Formula & Space group & System & Theory & Energy of substitution [eV] \\
\hline
Hg$_2$Cd$_2$S$_3$Se & Pm, no. 6 & substitutional P impurity at the Se site ($\mathrm{P_{Se}}$), 1 in 4 & r2SCAN & 1.66 \\